PET-MAD-S 1.6 (machine-learned potential) run on Pd₄CuIn₃ [P4/mmm] finished: volume = 16.4 Å3/atom
GGA-PBEsol run on ZrTi₂O₆ [Cm], at 2.5 gigapascals finished: volume = 11.3 Å3/atom
r2SCAN+SOC run on ordered In₀.₂₅Ga₀.₅Al₀.₂₅Sb₀.₅As₀.₅ [Cm] finished: volume = 27.2 Å3/atom
GGA-PBEsol run on WNi₃Ga₂ [P4/mmm] finished: volume = 12.2 Å3/atom